- Pt$_{2}$GaGe (space group Pmmn, no. 59): DFT (r2SCAN) states at the Fermi level 0.33 per eV per atom
- C6H4N2O7U (space group C2): r2SCAN+rVV10 magnetic moment 0.00 μB/atom